crystal & space group & method & result \\
\hline
Ag1 Ca1 Hg1 La1 O4 & No. 10 & DFT (r2SCAN) & V/N 18 Å3/atom \\
B6 Ca1 O18 Sr6 Zr1 & No. 148 & r2SCAN+rVV10 & net magnetic moment μ 0.0 μ_B/atom \\
CaMn2(P2O7)2 & P1 & r2SCAN+U & heat of formation -2.5 eV atom⁻¹ \\
Hf4Zr2Sn3N4 & Pmm2 & DFT (r2SCAN) & heat of formation -1.3 eV atom⁻¹ \\
Ge3 Te1 Zr5 & No. 63 & DFT (r2SCAN) & heat of formation -0.9 eV atom⁻¹ \\
Se1 Si1 & No. 36 & HSE06 with spin-orbit coupling & ΔE$_{g}$ (smallest vertical gap minus band gap, HSE06 with SOC) 0.12 eV; E$_{g}$(HSE06) − E$_{g}$(HSE06+SOC) 0.01 eV \\
YZr12C8O8 & R-3m & DFT (r2SCAN) & heat of formation -2.1 eV atom⁻¹ \\
As1 Fe1 O7 S1 & No. 147 & r2SCAN+U+rVV10 & net magnetic moment μ 0.0 μ_B/atom \\